Calculated properties

Formula	Symmetry	System	Functional	Remark	Result
LaAl2	Fd-3m	vacant La site	RPBE	the same calculation in r2SCAN missed its lab check on diffusion in compounds	migration barrier 0.56 eV; Ea of diffusion including the defect formation energy, stoichiometric compound at 300 °C 1.81 eV
o-hafnium(IV) oxide	Pca21	Si interstitial migration, path: the lowest for long-range travel along one line, charge +4	DFT (r2SCAN)	not checked against measurements	migration barrier 1.85 eV
Pd2Si (dipalladium silicide)	P-62m	interstitial Si	DFT-PBEsol	the same calculation in r2SCAN missed its lab check on diffusion in compounds; a lower path may exist; the crystal distorts easily, so it may depend on the cell	Em in the basal plane 3.36 eV; Q⊥c (formation plus migration), stoichiometric crystal at 300 °C 4.10 eV
diffusion of the interstitial Cu along the Σ13 (510)[001] symmetric tilt grain boundary in rock-salt TiN	-	-	DFT (r2SCAN)	not checked against measurements; a path might leave an antisite behind; may depend on the cell's width	migration energy barrier in the [1-50] direction 6.59 eV; lowest-direction migration energy relative to bulk -0.63 eV; migration barrier in the easiest direction minus the bulk's, plus the segregation energy -8.07 eV
Lu adatom on a C15 Al2Lu(100) slab terminated by Lu atoms	-	non-reconstructed surface, lowest-γ termination	RPBE	the same calculation in r2SCAN missed its lab check on pure metals' adatoms; its lowest form is Lu on Al's site plus Al adatom; this ideal face wouldn't be stable in equilibrium	energy barrier to surface migration in the slower of two mutually perpendicular directions 1.20 eV; activation energy of diffusion, formation plus migration (along the slower of two perpendicular surface axes, stoichiometric crystal at 300 °C) 1.63 eV; migration barrier counted from the lowest metastable state on its path (along the slower of two perpendicular surface axes) 0.70 eV; migration energy barrier ΔEm for the faster of two perpendicular axes in the surface plane 0.89 eV; activation energy of diffusion, formation plus migration (along the faster of two perpendicular surface axes, stoichiometric crystal at 300 °C) 1.32 eV; migration barrier counted from the lowest metastable state on its path (along the faster of two perpendicular surface axes) 0.39 eV
bixbyite diindium trioxide	-	diffusion of the La_In-Va_In complex, path: the lowest for long-range travel, charge -3	DFT-PBEsol	not checked against measurements	migration barrier 2.27 eV
Al6Re	Cmcm	Al-Re divacancy	DFT (r2SCAN)	this method missed its lab check on diffusion in compounds; a lower path may exist; may depend on the cell's size; uses lower magnetic states in which it wasn't relaxed	Em (∥ a) 3.65 eV; Ea for diffusion ∥ a, including the formation energy, stoichiometric material at 300 °C 5.57 eV; activation energy for a-axis migration, measured from the lowest-lying metastable configuration on the path 3.10 eV; migration barrier along b 3.65 eV; activation energy Q for diffusion ∥ b, defect formation energy plus migration barrier, stoichiometric compound at 300 °C 5.57 eV; b-direction migration barrier Em (reference: lowest metastable intermediate on the path) 3.10 eV
zincite (zinc monoxide)	-	diffusion of the Ni_Zn-Va_Zn complex, path: the lowest for long-range travel within one plane, charge -2	DFT-PBEsol	not checked against measurements	migration barrier 0.86 eV
Al3Sc (scandium trialuminide)	Pm-3m	vacancy-mediated migration of Co, Al-site substitutional–vacancy pair, vacancy also on the Al site	optB86b-vdW on r²SCAN geometries	not checked against measurements; activation energies built on it missed their lab check	barrier to long-range 3D migration 1.40 eV; highest saddle-point energy for solute jumps, relative to the most stable solute–vacancy pair 1.40 eV
the V adatom on Si-terminated C40 VSi2(10-11)	-	top atoms shifted to the lowest form found in the cut's own cell	RPBE	the same calculation in r2SCAN missed its lab check on pure metals' adatoms; its lowest form is V on Si's site plus Si adatom; a lower path may exist; uses lower magnetic states in which it wasn't relaxed; this form of the face wouldn't be stable in equilibrium	activation energy for migration along [010] 1.16 eV; activation energy Q for [010] diffusion, formation plus migration, at exact stoichiometry and 300 °C 2.21 eV; migration energy in the [010] direction referenced to the lowest metastable state on the path 1.15 eV; migration energy Em for motion across [010] 1.29 eV; sum of formation and migration energies for diffusion across [010], stoichiometric composition at 300 °C 2.34 eV; diffusion barrier across [010] measured from the lowest-energy metastable state on the pathway 1.29 eV
diffusion of the Ni self-interstitial along the (111) twin boundary in MnP-type NiSi	-	-	RPBE	not checked against measurements; a path might leave an antisite behind	migration energy barrier in the [1-10] direction 1.92 eV; in-plane diffusion barrier ⊥ [1-10] 1.99 eV; lowest-direction migration energy relative to bulk 0.05 eV; migration barrier in the easiest direction minus the bulk's, plus the segregation energy -1.02 eV
Li adatom on the Al/Li-terminated L1_2-Al3Li(110) surface	-	surface atoms displaced to the lowest-energy structure found in the as-cut cell	DFT (r2SCAN)	this method missed its lab check on pure metals' adatoms; this form of the face wouldn't be stable in equilibrium	activation energy for migration along [001] 0.55 eV; migration energy Em for motion across [001] 0.55 eV
Os	P63/mmc	Mo migration by the vacancy mechanism, on Os's site, paired with a vacancy of Os	DFT (r2SCAN)	not checked against measurements	barrier to migration parallel to the (001) plane 3.23 eV; upper-bound activation energy for migration in three dimensions 3.37 eV; solute–vacancy binding energy (positive = attractive) 0.02 eV
4H-carborundum	-	Mo interstitial migration, path: the lowest for long-range travel within one plane, charge +1	DFT-PBEsol	not checked against measurements	migration barrier 3.25 eV
diffusion of the Si vacancy along the coincidence interface of B20 CoSi(001) with TiN(001)	-	near-coincidence 4:9 cell, rotated through 0°, TiN layer under -2.4% and -2.4% in-plane strain	RPBE	the same calculation in r2SCAN missed its lab check; an idealized interface; not relaxed in its magnetic state; the interface was relaxed in a higher electronic state	migration energy barrier in the [100] direction 1.39 eV; migration energy barrier in the [010] direction 1.32 eV; lowest-direction migration energy relative to bulk 0.40 eV; migration barrier in the easiest direction minus the bulk's, plus the segregation energy -0.67 eV
TaSi2 (tantalum disilicide)	P6222	vacancy-mediated migration of Co, Si-site substitutional–vacancy pair, vacancy also on the Si site	optB86b-vdW on r²SCAN geometries	not checked against measurements; activation energies built on it missed their lab check	diffusion barrier along [001] 0.90 eV; upper-bound activation energy for migration in three dimensions 1.01 eV; highest saddle-point energy for solute jumps, relative to the most stable solute–vacancy pair 0.90 eV